Calculations on Mg at the Σ19 (331)[1-10] symmetric tilt grain boundary in fcc Cu (occupying Cu lattice sites, 0.9 solutes per nm²) with LAK + Landauer transport (remark: the same calculation in r2SCAN missed its lab check on pure metals' clean boundaries; may not be converged) yield a specific resistance added to the clean boundary's of -0.001 fΩ m², a specific resistance of 0.263 fΩ m², a mean electron reflection probability of 23.3 % and a Landauer conductance per area of 0.8850 ×10¹⁵ S/m².

Calculations on the reaction Ir(CH2CHCH2)(CO)3* → Ir(CO)3* + CH2CHCH2* on Ir(211) precovered with 2.2 CH2CHCH2 per nm² (1.82 nm² cell) with RPBE//rev-vdW-DF2 (remark: only an estimate, as no saddle converged) yield an energy of the transition state relative to the gas-phase reactant of -0.19 eV and an energy of the transition state less that on the clean surface, both relative to the gas of 1.26 eV.

With DD-r²SCAN, we obtain for the F_O–Ba_Hf complex in monoclinic HfO2 [No. 14] (O site type: 3 × Hf at mean 2.08 Å, spin polarization 0 μB at q = +1 and 1 μB at q = 0) (remark: one charge is never the lowest (negative U)) a transition level above valence band (+1/0) of 1.76 eV and a transition level below conduction band (+1/0) of 4.82 eV.

With ωB97M-V/SMD//B3LYP-D4, we obtain for the aqueous oxidation of the Si-B bond of SiH2(OH)-BH3⁻ (a cluster model of boron-doped silicon) by H2SO5 (3 extra explicit H2O, preassociated etchant at 1 mol/L, multistep oxidation) (remark: this method missed its lab check; probably too high, as this functional overestimates saddles with a long O-O bond) an electronic energy of the fourth transition state relative to the separated reactants (B-O forms, Si-B breaks, O-O breaks and 2 H transfers) of 23.5 kJ/mol.